Compound; Space group; Case; Functional; Remark; Result
NbSe2Cl2; P-1; tungsten replacing niobium (W_Nb), 1/6 substitution; optB88-vdW; -; "net spin magnetisation per cell 0.994 μB; largest local spin magnetic moment μ_spin 0.163 μB"
SrPdP; P213; (001) surface, 6.4 Å film; PBEsol; -; N(E) within ~0.2 eV of EF 0.473 states/eV per atom
RaAg2SnS4 (radium silver tin sulfide); I222; (0 1 0) facet, film thickness 7.2 Å; HSE06; -; calculated energy gap 2.81 eV
Co2NiAl intermetallic; I-4m2; (1 0 0) facet, film thickness 3.6 Å; mBEEF; -; "N(E) within ~0.2 eV of EF 0.819 states/eV per atom; near-EF spin polarization -38.05 %; largest local spin magnetic moment μ_spin 1.823 μB"
Mg3Y3Pt2Cu intermetallic; P31m; neutral platinum vacancy defect (Vac_Pt), 27-atom host supercell; r2SCAN; -; N(E) within ~0.4 eV of EF 0.700 states/eV per atom
Cs3AuO; P63/mmc; -; HSE06; -; "calculated widest gap in the density of states around EF 2.447 eV; calculated HOMO-LUMO gap 2.447 eV"
Nb2W2S3Se5; Pm; neutral W vacancy (next to 2 S and 4 Se), 24-atom cell, from the pure elements; optB86b-vdW; doubtful: it includes the strain energy of another functional's geometry; energy of formation 3.96 eV
Ba3Ag2Sn2; C2/m; (010) surface, 4.9 Å film; HSE06; -; E_vac − EF 1.60 eV
ScHf2N3 (scandium hafnium nitride); P-3m1; (11-20) facet, film thickness 9.5 Å; HSE06; -; N(E) within ~0.2 eV of EF 0.381 states/eV per atom
ordered InP0.25As0.75(10-10) slab; R-3m; film thickness 5.7 Å; LDA; -; N(E) within ~0.2 eV of EF 0.297 states/eV per atom
SrPd4In intermetallic; F-43m; neutral palladium antisite on the indium site (Pd_In), 24-atom cell, chemical potentials of the pure elements; SevenNet-l3i5 (machine-learned potential); -; energy of formation 1.24 eV
TiMnSb (titanium manganese antimonide); Pnma; (0 1 0) facet, film thickness 3.8 Å; PBEsol+DMFT; -; "largest screened d-shell local moment in the paramagnetic phase 3.582 μB; max. d-shell μ_inst 3.712 μB"